{"compound": "barium copper oxide BaCu2O2", "space_group": "I41/amd", "system": "at 9 GPa", "method": "B3LYP", "theoretical lowest direct band-gap energy E_dir [eV]": 3.271}
{"compound": "Zr3SeS", "space_group": "Cmcm", "method": "PET-OMat-S (machine-learned potential)", "remark": "without LO-TO splitting", "ω_max(Γ) [cm-1]": 273}
{"compound": "titanium hafnium niobium carbide TiHf2NbC4", "space_group": "Pmm2", "method": "r2SCAN meta-GGA", "resistivity ρ at 300 K [μΩ cm]": 19.2}
{"compound": "CdHgZn4Se2Te4", "space_group": "C2", "method": "HSE06 hybrid DFT", "mass per unit volume [g/cm³]": 5.933, "average nearest-neighbour interatomic distance [Å]": 2.616, "lattice constant a [Å]": 6.135, "unit-cell parameter b [Å]": 18.49, "lattice parameter c [Å]": 6.135, "∠(a, c) of the conventional cell [degrees]": 90.37}
{"compound": "magnesium scandium iridium germanide MgScIrGe", "space_group": "F-43m", "method": "r2SCAN meta-GGA", "lowest ω_opt(Γ) (< 0 if imaginary) [cm-1]": 118.6, "Tr(κL)/3 at 300 K [W/m-K]": 3.030, "mean κ_lat of the monoisotopic crystal at T = 300 K [W/m-K]": 3.058}
{"compound": "Au3SbSeTe3", "space_group": "R3m", "method": "optB88-vdW", "formation enthalpy [eV/atom]": 0.11}
{"compound": "intermetallic AgCu5", "space_group": "P4/mmm", "system": "-1.5% uniaxial strain along [110]", "method": "EAM (force field)", "lowest ω_opt(Γ) (< 0 if imaginary) [cm-1]": 74.38}
{"compound": "hafnium niobium vanadium nitride HfNb2V3N6", "space_group": "P312", "method": "PBEsol+SOC", "magnetic moment per atom [Bohr magnetons per atom]": 0.03}
{"compound": "intermetallic Sc3MgGa2", "space_group": "P4/mmm", "method": "DFT (PBEsol)", "incompressibility [GPa]": 70}
{"compound": "L12 CrNi3", "space_group": "Pm-3m", "system": "+2% uniaxial strain along [001]", "method": "DFT (PBEsol)", "magnetic moment per atom [Bohr magnetons per atom]": 0.54}
{"compound": "ScGeSe3", "space_group": "R-3", "method": "r²SCAN+D3(BJ)", "highest Γ-point phonon frequency of the simulation cell [cm-1]": 331.6}
{"compound": "Cu2HgSnS2Te2", "space_group": "C2", "method": "HSE06 hybrid DFT", "remark": "doubtful", "theoretical VBM–CBM gap [eV]": 0.62}
{"compound": "intermetallic Ca2ZnNi2", "space_group": "Immm", "system": "+1.6% biaxial strain in the (100) plane", "method": "r2SCAN meta-GGA", "lattice constant a [Å]": 4.068, "unit-cell parameter b [Å]": 5.325, "lattice parameter c [Å]": 8.884, "mass per unit volume [g/cm³]": 4.537, "average nearest-neighbour interatomic distance [Å]": 2.661, "shortest Zn–neighbor distance in the first coordination shell [Å]": 2.455}
{"compound": "lanthanum aluminum tantalum oxide LaAlTa2O8", "space_group": "Cmmm", "method": "HSE06 hybrid DFT", "mass per unit volume [g/cm³]": 7.292, "average nearest-neighbour interatomic distance [Å]": 1.970, "lattice constant a [Å]": 6.532, "unit-cell parameter b [Å]": 7.167, "lattice parameter c [Å]": 6.380, "average distance from the La site to its 6 nearest neighbors [Å]": 2.342}
{"compound": "Al4P2AsSb", "space_group": "Amm2", "system": "-0.75% biaxial strain in the (001) plane", "method": "PET-OMAD-S (machine-learned potential)", "volume per atom [Å^3/atom]": 22.9}
{"compound": "LuCuOTe", "space_group": "P4/nmm", "method": "DFT (PBEsol)", "lowest ω_opt(Γ) (< 0 if imaginary) [cm-1]": 51.64}
{"compound": "Y4CS3", "space_group": "I4/mmm", "method": "DFT (PBEsol)", "volume per atom [Å^3/atom]": 19.4}
{"compound": "intermetallic Cu5Ga", "space_group": "Cmmm", "system": "+2% biaxial strain in the (001) plane", "method": "HSEsol", "volume per atom [Å^3/atom]": 11.9}
{"compound": "SnNI", "space_group": "P4/nmm", "method": "LDA+U", "theoretical VBM–CBM gap [eV]": 0.00}
{"compound": "NaCl-type InSe", "measured": "InSe (phase not stated): formation enthalpy = -118 kJ/mol (powder, 298.15 K, uncertainty 13 kJ/mol, auxiliary data not documented, oxygen combustion calorimetry)", "method": "r²SCAN+SOC", "remark": "doubtful: it includes the strain energy of another functional's geometry", "formation enthalpy [eV/atom]": -0.54}
{"compound": "magnesium zirconium silicide MgZr2Si", "space_group": "P4/mmm", "method": "DFT (PBEsol)", "remark": "without LO-TO splitting", "ω_max(Γ) [cm-1]": 330}
{"compound": "Li2SiF6", "space_group": "P-31m", "measured": "Li2SiF6 (P321): formation enthalpy = -688.1 kcal/mol, or -3.315 eV/atom (298 K)", "method": "SevenNet-0 (machine-learned potential)", "formation enthalpy [eV/atom]": -3.06}
{"compound": "intermetallic Ti2CuAl3", "space_group": "R-3m", "method": "EAM (force field)", "remark": "doubtful: it relaxed to a cell whose proportions differ from the given one's by over 8%; without LO-TO splitting", "ω_max(Γ) [cm-1]": 430}
{"compound": "gold tantalum selenide Au3TaSe4", "space_group": "P-43m", "method": "HSE06 hybrid DFT", "lowest ω_opt(Γ) (< 0 if imaginary) [cm-1]": 30.23}
{"compound": "SiCN2", "space_group": "Pmn21", "system": "+1% biaxial strain in the (001) plane", "method": "r2SCAN meta-GGA", "first-shell C bond distance (max.) [Å]": 1.569, "strain along the (001) plane normal [%]": -0.769}
{"compound": "tin sulfide SnS", "space_group": "Pnma", "system": "+1.2% uniaxial strain along [001]", "measured": "unstrained SnS (orthorhombic, Pnma): electron mobility = 13 cm²/(V s); unstrained SnS (orthorhombic, distorted NaCl, Pnma): hole mobility = 90 cm²/(V s) (300 K)", "method": "PBEsol on HSE06 bands+SOC", "directionally averaged electron mobility at 300 K [cm² V⁻¹ s⁻¹]": 373.2, "electron mobility parallel to the applied stress at 300 K [cm² V⁻¹ s⁻¹]": 366.8, "μn (⊥ stress, avg., 300 K) [cm² V⁻¹ s⁻¹]": 376.4, "isotropically averaged hole mobility (T = 300 K) [cm² V⁻¹ s⁻¹]": 214.5, "hole mobility along the stress direction at 300 K [cm² V⁻¹ s⁻¹]": 252.9, "mean transverse hole mobility μh (⊥ loading axis, T = 300 K) [cm² V⁻¹ s⁻¹]": 195.2}
{"compound": "HfTiWPd", "space_group": "P4mm", "system": "on the lattice of HfTiNbPd", "method": "MS2", "density of states within about 0.2 eV of the Fermi energy [states/eV per atom]": 0.709, "average Fermi velocity [10⁵ m/s]": 3.975}
{"compound": "intermetallic Ti2Al", "space_group": "P-62m", "method": "DFT (PBEsol)", "remark": "without LO-TO splitting", "ω_max(Γ) [cm-1]": 375}
{"compound": "As2SSe2", "space_group": "R-3m", "method": "r²SCAN+D3(BJ)", "harmonic average of the effective mass of holes over crystal directions [m_e]": 0.481}
{"compound": "intermetallic Zr4PdAg", "space_group": "I422", "method": "HSE06 hybrid DFT", "theoretical VBM–CBM gap [eV]": 0.00}
{"compound": "2H-MoTe2", "system": "-0.5% uniaxial strain along [0001]", "measured": "unstrained MoTe2 (2H, P63/mmc): a = 3.53, c = 13.96 Å; unstrained MoTe2 (hexagonal, P63/mmc): density = 7.7 g/cm³ (298 K)", "method": "r²SCAN+rVV10", "lattice constant a [Å]": 3.548, "lattice parameter c [Å]": 14.13, "mass per unit volume [g/cm³]": 7.570, "average nearest-neighbour interatomic distance [Å]": 2.724, "shortest Te–neighbor distance in the first coordination shell [Å]": 2.724, "first-shell Te bond distance (max.) [Å]": 2.724}
{"compound": "manganese gold nitride Mn3AuN", "space_group": "P-4m2", "method": "DFT (PBEsol)", "theoretical VBM–CBM gap [eV]": 0.00}